Calculated properties

CsCl-type InPd by B3LYP -> a-axis lattice constant 3.331 Å [lab value: a = 3.25 Å (B2)]
Ni3Ti-type HfPd3 by optB88-vdW -> a-axis lattice constant 5.653 Å, length of lattice vector c 9.282 Å [lab value: a = 5.593, c = 9.193 Å (D0_24)]
AlBr3 (P2_1/c) by PBE (remark: it relaxed far from the starting structure) -> a-axis lattice constant 7.799 Å, unit-cell parameter b 10.102 Å, length of lattice vector c 9.664 Å, angle between the a and c axes 96.46 deg
Cu12S13Sb4 (I-43m) by optB86b-vdW -> a-axis lattice constant 10.303 Å [lab value: a = 10.327 Å (tetrahedrite)]
double perovskite O6Sr2TaY by LDA -> a-axis lattice constant 5.716 Å, unit-cell parameter b 5.814 Å, length of lattice vector c 9.914 Å, angle between the a and c axes 125.00 deg
chalcopyrite As2CdGe by PBEsol -> a-axis lattice constant 5.950 Å, length of lattice vector c 11.293 Å [lab value: a = 5.943 Å]
BFe2O12P3 (P6_3/m) by PBE0 -> a-axis lattice constant 8.084 Å, length of lattice vector c 7.440 Å [lab value: a = 8.035, c = 7.416 Å (hexagonal, single crystal)]
B3Cd4O10Y (Cm) by vdW-DF-cx -> a-axis lattice constant 7.915 Å, unit-cell parameter b 15.711 Å, length of lattice vector c 3.481 Å, angle between the a and c axes 99.65 deg